First-principles data

We ran optPBE-vdW on Zr3SiO [Cmcm] and found that its density of electronic states g(E) within roughly 0.2 eV on either side of the Fermi level is 0.369 states/eV per atom.
We ran DFT-LDA on orthorhombic B$_{2}$CoNi [Amm2] (remark: doubtful: it includes the strain energy of another functional's geometry) and found that its mixing energy relative to CoB and NiB in the Cmcm structure is 3.518 meV atom⁻¹.